DFT results

Task: estimate the SevenNet-0+D3(BJ) (machine-learned potential) result for zinc silicate (Zn₂SiO₄) (space group I-42m).
Answer: G_Hill 30.15 GPa, aggregate Young's modulus Y (VRH) 81.72 GPa, elastic stiffness constant C11 118.4 GPa, elastic stiffness constant C12 78.15 GPa, elastic stiffness constant C13 84.51 GPa and elastic stiffness constant C33 114.4 GPa

Q: What does hybrid DFT (HSE06) give for VRuO₄ (space group Cmmm)?
A: The G_Hill is 119.1 GPa, the aggregate Young's modulus Y (VRH) is 312.9 GPa, the Poisson's ratio (Voigt–Reuss–Hill average) is 0.314, the longitudinal acoustic velocity (polycrystalline average) is 8.497 km s⁻¹, the polycrystalline transverse sound velocity is 4.424 km s⁻¹ and the Debye temperature from elastic constants is 688.1 K.

Q: What does PET-OMAD-S (machine-learned potential) give for CaMg₅P₄ (space group P-3m1)?
A: The G_Hill is 33.23 GPa, the aggregate Young's modulus Y (VRH) is 83.81 GPa, the elastic stiffness constant C11 is 112.2 GPa, the elastic stiffness constant C12 is 49.15 GPa, the elastic stiffness constant C13 is 29.77 GPa and the elastic stiffness constant C33 is 91.47 GPa.

Task: estimate the SevenNet-l3i5 (machine-learned potential) result for ZrZnGa₂ (space group P4/mmm).
Answer: G_Hill 24.32 GPa, aggregate Young's modulus Y (VRH) 67.50 GPa, elastic stiffness constant C11 122.1 GPa, elastic stiffness constant C12 85.56 GPa, elastic stiffness constant C13 84.83 GPa and elastic stiffness constant C33 149.6 GPa

Q: What does PET-MAD-S 1.6 (machine-learned potential) give for Ca₄N₂HCl (space group R-3m)?
A: The G_Hill is 35.61 GPa, the aggregate Young's modulus Y (VRH) is 85.23 GPa, the elastic stiffness constant C11 is 131.9 GPa, the elastic stiffness constant C12 is 31.46 GPa, the elastic stiffness constant C13 is 29.45 GPa and the elastic stiffness constant C33 is 42.10 GPa.

Task: estimate the PET-OMat-S (machine-learned potential) result for Ta₂NbWC₃ (space group R3m).
Answer: G_Hill 80.14 GPa, aggregate Young's modulus Y (VRH) 219.2 GPa, elastic stiffness constant C11 466.9 GPa, elastic stiffness constant C12 162.4 GPa, elastic stiffness constant C13 200.2 GPa and elastic stiffness constant C33 418.2 GPa

Q: What does PET-OMat-S+D3(BJ) (machine-learned potential) give for Lu2O2S (space group P63/mmc)?
A: The G_Hill is 72.87 GPa, the aggregate Young's modulus Y (VRH) is 185.9 GPa, the elastic stiffness constant C11 is 231.2 GPa, the elastic stiffness constant C12 is 108.7 GPa, the elastic stiffness constant C13 is 81.93 GPa and the elastic stiffness constant C33 is 237.9 GPa.

Q: What does DFT (PBEsol) give for Mg2Zn2Se3Te (space group Cm)?
A: The G_Hill is 17.93 GPa, the aggregate Young's modulus Y (VRH) is 48.06 GPa, the maximum zone-centre vibrational frequency of the computational cell is 304.3 1/cm, the Zn₄Se₃Te–Mg₄Se₃Te mixing energy (Cm endmembers as reference) is 37.76 meV/atom, the Poisson's ratio (Voigt–Reuss–Hill average) is 0.340 and the longitudinal acoustic velocity (polycrystalline average) is 4.107 km s⁻¹.